ThNiSi(110) surface (I41md), film thickness 7.1 Å / MVS / density of states within about 0.2 eV of the Fermi level: 0.829 states/eV per atom
BaRuRhP2 (I-4m2), neutral V(P), 25 atoms per supercell / HISS / density of states within about 0.4 eV of the Fermi level: 0.227 states/eV per atom
ScIn3S6 (P21/m), neutral V(In) (site 2 of 3), 40 atoms per supercell / r²SCAN (remark: doubtful) / net spin moment of the cell: 1 μB
cubic perovskite BaFeO3, Ge(Fe), 1-in-7 replacement / PBEsol / density of states within about 0.4 eV of the Fermi level: 0.220 states/eV per atom / spin polarisation near the Fermi level: -19.63 % / net spin moment of the cell: 21.76 μB